Simulation summary

Within r2SCAN+rVV10, monoclinic Na3BN2 in P2_1/c is found to have a bulk modulus of 53 GPa.
Within r2SCAN+U, triclinic Li5Mn6O12 in P1 is found to have a bulk modulus of 103 GPa.
cubic Y6In2N in Fm-3m was studied in r2SCAN, where its bulk modulus equals 63 GPa.
Within r2SCAN+rVV10, orthorhombic In4SnTe7 in Pmn2_1 is found to have a bulk modulus of 18 GPa.
Within r2SCAN, Ac3Pt4Ga4 in Immm is found to have a bulk modulus of 100 GPa.
trigonal Mn2TiS6 in P-3m1 was studied in r2SCAN+rVV10, where its bulk modulus equals 40 GPa.
Within r2SCAN+rVV10, monoclinic In4Se3S2 in C2/m is found to have a bulk modulus of 22 GPa.
Within r2SCAN+rVV10, WPd4 in R-3m is found to have a bulk modulus of 220 GPa.
Within r2SCAN, MgAgAs-type TmAuSn is found to have a bulk modulus of 95 GPa.
monoclinic Na2Fe2Ge2N in C2/m was studied in r2SCAN, where its bulk modulus equals 61 GPa.
Within r2SCAN, TiZn2Al in P4/mmm is found to have a bulk modulus of 116 GPa.
Within r2SCAN, IrAl3 in P63/mmc is found to have a bulk modulus of 165 GPa.
Ca7NbSi2N9 in P-1 was studied in r2SCAN, where its bulk modulus equals 95 GPa.
orthorhombic Ca4PdCu3 in Pmm2 was studied in r2SCAN, where its bulk modulus equals 43 GPa.
CdCl2-type NiCl2 in R-3m was studied in r2SCAN+rVV10, where its bulk modulus equals 32 GPa. Measurements on it find a bulk modulus of 25.3 GPa.
triclinic Ba2FeZr3F20 in P1 was studied in r2SCAN, where its bulk modulus equals 19 GPa.
tetragonal Hf3Mo2N3 in I4/mmm was studied in r2SCAN, where its bulk modulus equals 274 GPa.
hexagonal ErPt5 in P6/mmm was studied in r2SCAN, where its bulk modulus equals 211 GPa.
1:2 ordered perovskite barium magnesium niobium oxide was studied in r2SCAN, where its bulk modulus equals 142 GPa.
Within r2SCAN+rVV10, rhombohedral TbBiSe3 in R3m is found to have a bulk modulus of 35 GPa.
Within r2SCAN+rVV10, monoclinic AuSbTe in C2/m is found to have a bulk modulus of 24 GPa.
Within r2SCAN, tetragonal Hf8C3N5 in I4/mmm is found to have a bulk modulus of 269 GPa.
Within r2SCAN, tetragonal Ba3ZrNb5O12 in P4/nmm is found to have a bulk modulus of 185 GPa.
Y6Zn23 in Fm-3m was studied in r2SCAN, where its bulk modulus equals 84 GPa.